According to r2SCAN+rVV10, YB2 in I4/mmm (on the lattice of YC2) has a density of electronic states g(E) within roughly 0.2 eV on either side of the Fermi level of 0.434 states/eV per atom and a mean Fermi velocity ⟨v_F⟩ of 6.369 10⁵ m/s.